First-principles data

Q: What does RPBE//r2SCAN+rVV10 give for the reaction Mn(iPr-amd)2 → C16H33MnN4* + H* (by C-H scission; Mn(iPr-amd)2 = bis(N,N'-diisopropylacetamidinato)manganese) on bare Cu(111) slab (supercell area of 1.48 nm²) (remark: r2SCAN+rVV10 missed its lab check on barriers; crowded by its periodic images)?
A: The transition-state energy (relative to the separated reactants) is 2.92 eV.

Q: What does transition-state theory on rev-vdW-DF2//r2SCAN+rVV10 give for MoO2Cl2 adsorbed on a full inhibitor layer of (dimethylamino)trimethylsilane (bound by SiMe3(NMe2) + H* → SiC3H9* + C2H7N; 3.1 per nm²) on hydroxylated monoclinic HfO2(-111) surface with 2.3 terminal and 2.3 bridging OH groups per nm² (1.31 nm² slab cell, gas phase at 10 Pa) (remark: not checked against measurements; with estimated vibrations)?
A: The log10 of the equilibrium fractional coverage by the intact molecule, ignoring reactions (400 °C) is -11.3.

Q: What does transition-state theory on rev-vdW-DF2//r2SCAN+rVV10 give for the reaction O-[C5H10F3Si]* + MoCl5 → O-MoCl4* + [C5H10F3Si]Cl at a full inhibitor layer of (dimethylamino)dimethyl(3,3,3-trifluoropropyl)silane (bound by SiMe2(C2H4CF3)(NMe2) + H* → SiC5H10F3* + C2H7N; 2.1 per nm²) on amorphous SiO2 surface bearing 4.1 OH groups per nm² (1.45 nm² slab cell, gas phase at 10 Pa) (remark: not checked against measurements; one patch of a glass that a learned potential made; the slab has a lower form; with estimated vibrations)?
A: The log10 of the net rate per site in s⁻¹, ignoring competing reactions (250 °C) is -17.9, the log10 of the net rate per site in s⁻¹, ignoring competing reactions (400 °C) is -14.1 and the log10 of the net rate per site in s⁻¹, ignoring competing reactions (550 °C) is -11.6.

Task: estimate the transition-state theory on r2SCAN+rVV10 result for the reaction [C8H18O3P]* + MoCl5 → Cl* + [C8H18O3P]MoCl4* at a full inhibitor layer of octylphosphonic acid (bound by OctPO3H2 → PC8H18O3* + ½ H2; 5.4 per nm²), less one molecule per cell, on bare W(110) slab (1.48 nm² slab cell, gas phase at 10 Pa) (remark: not checked against measurements; from a constrained structure, not a true saddle; the adsorbed precursor is ionized, so this holds only at about one per cell; the reference layer relaxed to a lower form; with estimated vibrations).
Answer: log10 of the forward rate per site in s⁻¹, ignoring the reverse reaction (400 °C) 4.1

Q: What does transition-state theory on optB88-vdW//r2SCAN+rVV10 give for the reaction Ru(EtCp)(NC4H4) → Ru(EtCp)* + NC4H4* (Ru(EtCp)(NC4H4) = (ethylcyclopentadienyl)(pyrrolyl)ruthenium) at a full inhibitor layer of butanethiol (bound by BuSH → C4H9S* + ½ H2; 5.6 per nm²), less one molecule per cell, on bare TiN(100) (1.78 nm² cell, gas at 10 Pa) (remark: not checked against measurements; from a constrained structure, not a true saddle; the reference layer relaxed to a lower form; with estimated vibrations)?
A: The log10 of the rate constant of the reaction from the adsorbed state in s⁻¹ (250 °C) is -30.1.

Q: What does r2SCAN+rVV10 give for the reaction N-H* + Ru(EtCp)2 → N-Ru(EtCp)* + EtCpH (Ru(EtCp)2 = bis(ethylcyclopentadienyl)ruthenium) at a full inhibitor layer of 1,2-ethanedithiol (bound by ethanedithiol + NH2* → C2H5S2* + NH3; 3.4 per nm²) on a-Si3N4 surface bearing 4.3 NH2 groups and 4.3 NH groups per nm² (supercell area of 1.16 nm²) (remark: an unconfirmed saddle; one patch of a glass that a learned potential made; the reference layer relaxed to a lower form; the slab has a lower form)?
A: The Bader charge of the reacting N atom at the transition state is -2.04 e, the Bader charge of the reacting H atom at the transition state is 0.02 e, the Bader charge of the reacting Ru atom at the transition state is 0.85 e and the Bader charge of the reacting C atom at the transition state is -0.14 e.

Q: What does transition-state theory on ωB97M-V//r2SCAN+rVV10 give for diethylzinc adsorbed on a full inhibitor layer of aniline (bound by aniline + OH* → C6H6N* + H2O; 4.5 per nm²), less one molecule per cell, on amorphous Al2O3 surface bearing 7.2 OH groups per nm² (supercell area of 1.11 nm²) (remark: not checked against measurements; crowded by its periodic images; one patch of a glass that a learned potential made; the slab has a lower form; with estimated vibrations)?
A: The Arrhenius activation energy of molecular desorption (250 °C) is 0.56 eV, the log10 of the rate constant of molecular desorption in s⁻¹ (150 °C) is 10.3, the log10 of the rate constant of molecular desorption in s⁻¹ (250 °C) is 11.6 and the log10 of the rate constant of molecular desorption in s⁻¹ (350 °C) is 12.5.

Task: estimate the transition-state theory on optB88-vdW//r2SCAN+rVV10 result for the reaction [C6H5N]H* + Ru(EtCp)2 → [C6H5N]Ru(EtCp)* + EtCpH (Ru(EtCp)2 = bis(ethylcyclopentadienyl)ruthenium) at a full inhibitor layer of aniline (bound by aniline + OH* → C6H6N* + H2O; 2.7 per nm²), less one molecule per cell, on a-MoO3 surface (4.1 OH nm⁻²) representing the native oxide of molybdenum (1.46 nm² slab cell, gas phase at 10 Pa) (remark: not checked against measurements; one patch of a glass that a learned potential made; other bonds change too; with estimated vibrations).
Answer: log10 of the net rate per site in s⁻¹, ignoring competing reactions (150 °C) -13.6, log10 of the net rate per site in s⁻¹, ignoring competing reactions (250 °C) -11.2 and log10 of the net rate per site in s⁻¹, ignoring competing reactions (350 °C) -9.6

Task: estimate the r2SCAN+rVV10 result for the reaction HfCp(OMe)3 → Hf(C5H5)(OMe)2* + OMe* (HfCp(OMe)3 = (cyclopentadienyl)trimethoxohafnium) on disordered RuO2 layer on Ru(0001), with 3.8 OH per nm² (a model of ruthenium's native oxide) (1.57 nm² cell) (remark: one patch of a glass that a learned potential made; the saddle may be that of another motion).
Answer: Bader charge of the reacting Ru atom at the transition state 1.35 e and Bader charge of the reacting Hf atom at the transition state 2.52 e

Task: estimate the transition-state theory on r2SCAN+rVV10 result for RuO4 adsorbed on a full inhibitor layer of 1-hexyne (bound by BuCCH → C6H9* + ½ H2; 6.3 per nm²), less one molecule per cell, on bare Ru(0001) slab (supercell area of 1.57 nm²) (remark: not checked against measurements; it binds more strongly between the inhibitors; the adsorbed precursor is ionized, so this holds only at about one per cell; with estimated vibrations).
Answer: Arrhenius activation energy of molecular desorption (250 °C) 0.72 eV, log10 of the prefactor of molecular desorption in s⁻¹ (250 °C) 15.4, log10 of the rate constant of molecular desorption in s⁻¹ (150 °C) 6.8, log10 of the rate constant of molecular desorption in s⁻¹ (250 °C) 8.4 and log10 of the rate constant of molecular desorption in s⁻¹ (350 °C) 9.5

Q: What does optB88-vdW//r2SCAN+rVV10 give for H2 adsorbed on amorphous TiO2 with 4.1 OH per nm², carrying the product of Ru(acac)2(CO)2 → Ru(acac)2(CO)* + CO (supercell area of 1.46 nm²) (remark: not checked against measurements; one patch of a glass that a learned potential made)?
A: The molecular adsorption energy (negative if bound) is -0.11 eV.

Task: estimate the r2SCAN+rVV10 result for the reaction PH2(tBu) → PH(tBu)* + H* (PH2(tBu) = (tert-butyl)phosphine) on H-passivated Ge(100)-2×1 with each dimer atom bonded to one H (supercell area of 1.28 nm²).
Answer: length of the new P-Ge bond in the product 2.34 Å and length of the new H-Ge bond in the product 1.53 Å